First-principles data

| formula | symmetry | theory | remark | formation enthalpy [eV atom⁻¹] |
|---|---|---|---|---|
| TiZrCu2 | P4mm | RPA@r2SCAN | - | -0.12 |
| La2Zn3Cd | #187 | PET-OMat-S (machine-learned potential) | - | -0.35 |
| K2Ag2ZrSe4 | #12 | DFT-PBEsol | - | -0.94 |
| Fe3GaZn2 | #191 | DFT (LDA) | not the ground state; doubtful: it includes the strain energy of another functional's geometry | 0.16 |
| Rb2CuAuO4 | #38 | r2SCAN+rVV10 | doubtful: it includes the strain energy of another functional's geometry | -1.03 |
| La2Al2Se | R-3m | mBEEF | - | -1.20 |
| RhPtAl2 | P4/mmm | DFT (LDA) | doubtful: it includes the strain energy of another functional's geometry | -1.02 |
| SiGe9 | #119 | optPBE-vdW | - | 0.01 |
| FeCuZn6 | P4/mmm | DFT-HSE06 | not the ground state | -0.01 |
| LiMgPtSn | F-43m | DFT-r2SCAN | - | -0.71 |
| B5P3AsSb | R3m | MACE-MPA-0 (machine-learned potential) | - | -0.06 |
| CuInGa4Te8 | P-42m | DFT (LDA) | doubtful: it includes the strain energy of another functional's geometry | -0.24 |
| BaNbAuAs2 | #119 | DFT-r2SCAN | - | -0.71 |
| La2Pt2Hg | #71 | DFT-PBEsol | - | -0.91 |
| Sc2In2YN5 | #160 | vdW-DF-cx | - | -1.36 |
| Ga6PN3Sb2 | #8 | SevenNet-0 (machine-learned potential) | - | -0.03 |